Computed values

We ran PET-MAD-S 1.6 (machine-learned potential) on trigonal Mg3 S2 Se4 Zn3 in P3m1 (remark: without LO-TO splitting) and found that its highest Γ-point phonon frequency is 386 1/cm. When tetragonal Mn5 Ti4 W1 in P4/mmm is calculated with r2SCAN (remark: doubtful; without LO-TO splitting), the highest Γ-point phonon frequency is 306 1/cm. When trigonal Ga8 Hf1 Mn3 in P3m1 is calculated with MACE-MPA-0 (machine-learned potential) (remark: without LO-TO splitting), the highest Γ-point phonon frequency is 305 1/cm. When triclinic C₅H₅N₃O in P-1 (at 6 GPa) is calculated with HSE06+D3(BJ) (remark: without LO-TO splitting), the highest Γ-point phonon frequency is 3616 1/cm. We ran PBEsol on tetragonal Au4 La1 Zn3 in P4/mmm (remark: without LO-TO splitting) and found that its highest Γ-point phonon frequency is 228 1/cm. We ran MACE-MPA-0 (machine-learned potential) on Ni2Co3Ge in P-3m1 (remark: without LO-TO splitting) and found that its highest Γ-point phonon frequency is 237 1/cm. When rhombohedral C1 S14 in R-3m (at 1 GPa) is calculated with LDA (remark: without LO-TO splitting), the highest Γ-point phonon frequency is 1531 1/cm. We ran PET-OMat-S (machine-learned potential) on triclinic In1 P1 S3 Se1 in P1 (remark: without LO-TO splitting) and found that its highest Γ-point phonon frequency is 523 1/cm. We ran PBEsol on monoclinic Ga3 Se2 Te2 in C2/m (remark: without LO-TO splitting) and found that its highest Γ-point phonon frequency is 196 1/cm. When rhombohedral Rb1 Sb1 Te2 in R3m is calculated with PBEsol (remark: without LO-TO splitting), the highest Γ-point phonon frequency is 154 1/cm. When cubic Fe1 In1 Ru1 Ta1 in F-43m is calculated with N12 (remark: without LO-TO splitting), the highest Γ-point phonon frequency is 240 1/cm. We ran MACE-MPA-0 (machine-learned potential) on monoclinic Ge2 Mg2 P1 Sb3 in C2 (remark: without LO-TO splitting) and found that its highest Γ-point phonon frequency is 338 1/cm. We ran PET-OMat-S (machine-learned potential) on cubic Ca6 Mg2 N1 in Fm-3m (remark: without LO-TO splitting) and found that its highest Γ-point phonon frequency is 305 1/cm. We ran PET-OMat-S (machine-learned potential) on LuCu2Ni2In in P-4m2 (remark: without LO-TO splitting) and found that its highest Γ-point phonon frequency is 292 1/cm. When Cr4GeC2As in P-6m2 is calculated with MACE-MPA-0 (machine-learned potential) (remark: without LO-TO splitting), the highest Γ-point phonon frequency is 459 1/cm. When Ta2W6NbCr in Amm2 is calculated with MACE-MPA-0 (machine-learned potential) (remark: without LO-TO splitting), the highest Γ-point phonon frequency is 254 1/cm. We ran PBEsol on orthorhombic C4 Hf5 O1 in Immm (remark: without LO-TO splitting) and found that its highest Γ-point phonon frequency is 639 1/cm. When tetragonal Fe2 Rh1 Zr3 in P4/mmm is calculated with PBEsol (remark: without LO-TO splitting), the highest Γ-point phonon frequency is 240 1/cm. When cubic Ni5 Ti1 in F-43m is calculated with SevenNet-l3i5 (machine-learned potential) (remark: without LO-TO splitting), the highest Γ-point phonon frequency is 406 1/cm. When rhombohedral Al1 In1 O3 in R3c is calculated with PBEsol (remark: without LO-TO splitting), the highest Γ-point phonon frequency is 675 1/cm. We ran r2SCAN on UNi5 in F-43m (+3% biaxial strain in the (001) plane, other dimensions held) (remark: without LO-TO splitting) and found that its highest Γ-point phonon frequency is 362 1/cm. We ran r²SCAN+D3(BJ) on C4H5N3O2 in P1 (at 6 GPa) (remark: without LO-TO splitting) and found that its highest Γ-point phonon frequency is 3282 1/cm. When cubic Co2 In1 Mn1 in Fm-3m is calculated with HSE06 (remark: doubtful; without LO-TO splitting), the highest Γ-point phonon frequency is 220 1/cm. When rhombohedral N2 Sr1 Zr1 in R-3m is calculated with r2SCAN (remark: without LO-TO splitting), the highest Γ-point phonon frequency is 598 1/cm. When TaCo2Cu in Fm-3m is calculated with HSE06 (remark: without LO-TO splitting), the highest Γ-point phonon frequency is 255 1/cm. We ran EAM (force field) on cubic Fe1 Pt4 Zr1 in F-43m (remark: without LO-TO splitting) and found that its highest Γ-point phonon frequency is 228 1/cm. We ran SevenNet-0 (machine-learned potential) on LuCuP2 in P4/nmm (remark: without LO-TO splitting) and found that its highest Γ-point phonon frequency is 283 1/cm. We ran r2SCAN on hexagonal Cu1 La1 P1 in P6₃/mmc (remark: without LO-TO splitting) and found that its highest Γ-point phonon frequency is 303 1/cm. We ran GFN1-xTB (tight binding) on rhombohedral ordered AlP₀.₅As₀.₅ in R3m (remark: without LO-TO splitting) and found that its highest Γ-point phonon frequency is 393 1/cm. We ran PBEsol on orthorhombic ordered TiSi₀.₅Ge₀.₅ in Pmmm (remark: without LO-TO splitting) and found that its highest Γ-point phonon frequency is 369 1/cm. We ran MACE-MPA-0 (machine-learned potential) on cubic Ti2 V1 in Fd-3m (remark: without LO-TO splitting) and found that its highest Γ-point phonon frequency is 109 1/cm. We ran PBEsol on hexagonal Al3 Fe2 Rh1 Zr3 in P-62m (remark: without LO-TO splitting) and found that its highest Γ-point phonon frequency is 361 1/cm.